Si₀.₇Sr₀.₂₄Al₀.₀₆O₀.₄₁N₀.₈₈ glass | r2SCAN+rVV10 (remark: a learned potential made the glass; this method failed its lab check; its conductivities tend to be low) | Allen–Feldman κ at 100 K 0.355 W/m-K | Allen–Feldman κ at 150 K 0.530 W/m-K | Allen–Feldman κ at 200 K 0.661 W/m-K | Allen–Feldman κ at 250 K 0.760 W/m-K | Allen–Feldman κ at 400 K 0.936 W/m-K | Allen–Feldman κ at 500 K 0.998 W/m-K
La₀.₅₃Al₀.₂₉Sr₀.₁₈O₁.₁N₀.₂₁ glass | r2SCAN+rVV10 (remark: a learned potential made the glass; this method failed its lab check; its conductivities tend to be low) | Allen–Feldman κ at 100 K 0.392 W/m-K | Allen–Feldman κ at 150 K 0.517 W/m-K | Allen–Feldman κ at 200 K 0.601 W/m-K | Allen–Feldman κ at 250 K 0.656 W/m-K | Allen–Feldman κ at 400 K 0.739 W/m-K | Allen–Feldman κ at 500 K 0.763 W/m-K
amorphous Sb39Ge22Te39 | r2SCAN+rVV10 (remark: a learned potential made the glass; this method failed its lab check; its conductivities tend to be low) | Allen–Feldman κ at 100 K 0.148 W/m-K | Allen–Feldman κ at 150 K 0.154 W/m-K | Allen–Feldman κ at 200 K 0.156 W/m-K | Allen–Feldman κ at 250 K 0.157 W/m-K | Allen–Feldman κ at 400 K 0.158 W/m-K | Allen–Feldman κ at 500 K 0.158 W/m-K
Ta₂O₅-TiO₂ glass (42.9 mol% Ta₂O₅, balance TiO₂) | r2SCAN+rVV10 (remark: a learned potential made the glass; this method failed its lab check; its conductivities tend to be low) | Allen–Feldman κ at 600 K 0.993 W/m-K
ZrO₂-HfO₂-La₂O₃ glass (33.3 mol% HfO₂ and 11.1 mol% La₂O₃, balance ZrO₂) | r2SCAN+rVV10 (remark: a learned potential made the glass; this method failed its lab check; its conductivities tend to be low) | Allen–Feldman κ at 100 K 0.439 W/m-K | Allen–Feldman κ at 150 K 0.607 W/m-K | Allen–Feldman κ at 200 K 0.728 W/m-K | Allen–Feldman κ at 250 K 0.813 W/m-K | Allen–Feldman κ at 400 K 0.943 W/m-K | Allen–Feldman κ at 500 K 0.983 W/m-K
HfO₂-Y₂O₃ glass (31.6 mol% Y₂O₃, balance HfO₂) | r2SCAN+rVV10 (remark: a learned potential made the glass; this method failed its lab check; its conductivities tend to be low) | Allen–Feldman κ at 100 K 0.442 W/m-K | Allen–Feldman κ at 150 K 0.610 W/m-K | Allen–Feldman κ at 200 K 0.729 W/m-K | Allen–Feldman κ at 250 K 0.812 W/m-K | Allen–Feldman κ at 400 K 0.939 W/m-K | Allen–Feldman κ at 500 K 0.976 W/m-K
In₂O₃-SnO₂-HfO₂ glass (27.4 mol% SnO₂ and 11.3 mol% HfO₂, balance In₂O₃) | r2SCAN+rVV10 (remark: a learned potential made the glass; this method failed its lab check; its conductivities tend to be low) | Allen–Feldman κ at 100 K 0.435 W/m-K | Allen–Feldman κ at 150 K 0.573 W/m-K | Allen–Feldman κ at 200 K 0.669 W/m-K | Allen–Feldman κ at 250 K 0.736 W/m-K | Allen–Feldman κ at 400 K 0.839 W/m-K | Allen–Feldman κ at 500 K 0.869 W/m-K
La₂O₃-doped SiO₂ glass (15.6 mol% La₂O₃) | r2SCAN+rVV10 (remark: a learned potential made the glass; this method failed its lab check; its conductivities tend to be low) | Allen–Feldman κ at 100 K 0.366 W/m-K | Allen–Feldman κ at 150 K 0.486 W/m-K | Allen–Feldman κ at 200 K 0.571 W/m-K | Allen–Feldman κ at 250 K 0.632 W/m-K | Allen–Feldman κ at 400 K 0.745 W/m-K | Allen–Feldman κ at 500 K 0.787 W/m-K
amorphous Ge41As21Te22Se16 | r2SCAN+rVV10 (remark: a learned potential made the glass; this method failed its lab check; its conductivities tend to be low) | Allen–Feldman κ at 100 K 0.159 W/m-K | Allen–Feldman κ at 150 K 0.168 W/m-K | Allen–Feldman κ at 200 K 0.172 W/m-K | Allen–Feldman κ at 250 K 0.174 W/m-K | Allen–Feldman κ at 400 K 0.176 W/m-K | Allen–Feldman κ at 500 K 0.177 W/m-K
S₅₀Ga₂₀Ge₁₈Se₁₂ glass | r2SCAN+rVV10 (remark: a learned potential made the glass; this method failed its lab check; its conductivities tend to be low) | Allen–Feldman κ at 100 K 0.191 W/m-K | Allen–Feldman κ at 150 K 0.214 W/m-K | Allen–Feldman κ at 200 K 0.227 W/m-K | Allen–Feldman κ at 250 K 0.234 W/m-K | Allen–Feldman κ at 400 K 0.243 W/m-K | Allen–Feldman κ at 500 K 0.245 W/m-K
B₂O₃-doped SiO₂ glass (7.5 mol% B₂O₃) | r2SCAN+rVV10 (remark: a learned potential made the glass; this method failed its lab check; its conductivities tend to be low) | Allen–Feldman κ at 600 K 1.06 W/m-K
amorphous Ge43Se40Te17 | r2SCAN+rVV10 (remark: a learned potential made the glass; this method failed its lab check; its conductivities tend to be low) | Allen–Feldman κ at 100 K 0.146 W/m-K | Allen–Feldman κ at 150 K 0.155 W/m-K | Allen–Feldman κ at 200 K 0.159 W/m-K | Allen–Feldman κ at 250 K 0.161 W/m-K | Allen–Feldman κ at 400 K 0.163 W/m-K | Allen–Feldman κ at 500 K 0.163 W/m-K
Si₇₈N₁₇O₅ glass (2.291 g/cm3) | r2SCAN+rVV10 (remark: a learned potential made the glass; this method failed its lab check; its conductivities tend to be low) | Allen–Feldman κ at 600 K 0.801 W/m-K
amorphous Si30Ga26Zn25W19 oxide | r2SCAN+rVV10 (remark: a learned potential made the glass; this method failed its lab check; its conductivities tend to be low) | Allen–Feldman κ at 100 K 0.333 W/m-K | Allen–Feldman κ at 150 K 0.425 W/m-K | Allen–Feldman κ at 200 K 0.484 W/m-K | Allen–Feldman κ at 250 K 0.525 W/m-K | Allen–Feldman κ at 400 K 0.599 W/m-K | Allen–Feldman κ at 500 K 0.625 W/m-K
Sn₀.₆₅In₀.₂₄Zn₀.₁₁O₁.₇₇ glass | r2SCAN+rVV10 (remark: a learned potential made the glass; this method failed its lab check; its conductivities tend to be low) | Allen–Feldman κ at 600 K 0.912 W/m-K
Zr₀.₈₅La₀.₁₅O₁.₁₇N₀.₅ glass | r2SCAN+rVV10 (remark: a learned potential made the glass; this method failed its lab check; its conductivities tend to be low) | Allen–Feldman κ at 100 K 0.460 W/m-K | Allen–Feldman κ at 150 K 0.640 W/m-K | Allen–Feldman κ at 200 K 0.766 W/m-K | Allen–Feldman κ at 250 K 0.852 W/m-K | Allen–Feldman κ at 400 K 0.984 W/m-K | Allen–Feldman κ at 500 K 1.02 W/m-K